Simulation summary

Formula	Space group	Method	D(EF) [per eV per atom]
Y6CSe2S3	C2/m	r²SCAN	0.24
YZrFe4	F-43m	r²SCAN	0.31
Sc2Ni21B6	Fm-3m	r²SCAN	0.51
Co2SnGe	P2_1/c	r²SCAN	0.63
Pd5Sn7	I4mm	r²SCAN	0.32
Sr11P10	I4/mmm	r²SCAN+rVV10	0.31
Ca3Zn8In3	Immm	r²SCAN	0.38
CaAgAl	Pnma	r²SCAN	0.32